PBEsol+D3(BJ) run on AsSI in No. 62 finished: calculated Eg (direct) = 1.553 eV
PBE run on YF3 in No. 62, ε_biax = +4.5% in the (001) plane finished: calculated Eg (direct) = 7.602 eV